Formula, System, Method, Remark, Electric flux density D at mid-thickness of the film [μC/cm2]
tetragonal (P4mm) BaTiO3(001) sandwiched between RuO2-terminated SrRuO3(001) electrodes under short-circuit conditions, "17 cation planes thick, ending in BaO, cubic perovskite SrRuO3 strained to fit the film, abrupt single-domain model, with Sr in place of all the outermost cations at its top interface, polarized toward the top interface", r²SCAN+rVV10, not checked against measurements; sensitive to spin, 20.4